CH3C(C)CH(ads) → CH2C(C)CH(ads) + H(ads) on ε-TaN(10-11) (N termination) by rev-vdW-DF2 (remark: not checked against measurements) → reaction energy (each species adsorbed separately) -0.12 eV
the reaction Al(N(CH3)2)2(acac)* → Al(N(CH3)2)(acac)* + N(CH3)2* on Al/Co-terminated CoAl(110), acac: acetylacetonate by optB88-vdW//rev-vdW-DF2 (remark: this method puts whole depositions too far uphill) → reaction energy (each species adsorbed separately) -0.21 eV
reaction acac* + HI* → Hacac* + I* on Mo(110), Hacac: acetylacetone (enol), acac: acetylacetonate by optB88-vdW//rev-vdW-DF2 (remark: not checked against measurements) → reaction energy (each species adsorbed separately) -1.08 eV
dissociation of adsorbed CH3NH2 into adsorbed CH3NH and H on Ru(10-15) by optB88-vdW//rev-vdW-DF2 (remark: not checked against measurements) → reaction energy (each species adsorbed separately) -0.53 eV